NaPt3B [Pm-3m], (100) surface / r2SCAN+rVV10 / surface energy 1.60 J/m²
(100) orthorhombic Ag1 Sn2 Y5 surface [Cmcm] / r²SCAN / surface energy 1.08 J/m²
VRh3 [Pm-3m], (111) surface / r2SCAN+rVV10 / surface energy 2.85 J/m²
(331) cubic Er2 Pt1 surface [Fm-3m] / r²SCAN / surface energy 1.10 J/m²
(100) B-tantala surface / r²SCAN / surface energy 1.02 J/m²
(0001) hexagonal C1 S2 W2 surface [P63/mmc] / r²SCAN / surface energy 0.04 J/m²
Cu [Fm-3m], (311) surface / GGA-PBE / surface energy 1.57 J/m² [measured: Cu (Fm-3m): mean surface energy 1.65 J/m²]
(101) orthorhombic Au1 Ba2 Br1 O2 surface [Immm] / r2SCAN+rVV10 / surface energy 0.54 J/m²
(112) tetragonal Au1 Bi1 Ra1 surface [I41md] / r2SCAN+rVV10 / surface energy 0.59 J/m²
BaPt2Ag2 [I4/mmm], (112) surface / GGA-PBE / surface energy 0.65 J/m²
(021) orthorhombic Au1 H2 Pd3 surface [Cmmm] / r2SCAN+rVV10 / surface energy 1.14 J/m²